Calculated properties

According to HSE, a Mg(Ga)-Mn(Ga) pair in wurtzite gallium nitride (space group P6_3mc, hexagonal) (charge +1, spin 1, about Cs symmetry, nucleus: Mg with 4 N at 2.02 to 2.14 Å, part of the defect, 3.19 Å from the atom with the most spin) has a quadrupole coupling eQVzz/h of ²⁵Mg of 9.95 MHz, a field-gradient asymmetry η of 0.27, a net spin on the atom (in its Voronoi cell) of 0.004 electrons, a net s spin on the atom (in its PAW sphere) of 0.001 electrons and a net p spin on the atom (in its PAW sphere) of 0.001 electrons.
At the r2SCAN on HSE06 geometries level, Au(Mg) in rock salt magnesium oxide (charge +1, spin 1, about Oh symmetry, nucleus: Mg with 6 O at 2.07 to 2.14 Å, 3.02 Å from the atom with the most spin, mean of 12 alike) shows a quadrupole coupling eQVzz/h of ²⁵Mg of 1.77 MHz and a net spin on the atom (in its Voronoi cell) of -0.003 electrons.
According to DD-PBE0 on HSE06 geometries, a Mg(Hf)-Y(Hf) pair in monoclinic hafnium oxide (space group P2_1/c, monoclinic) (charge 0, spin 1/2, about C1 symmetry, nucleus: Mg with 6 O at 1.98 to 2.30 Å, part of the defect, 2.3 Å from the atom with the most spin) (remark: the sign means little, as η is near 1) has a quadrupole coupling eQVzz/h of ²⁵Mg of -4.90 MHz.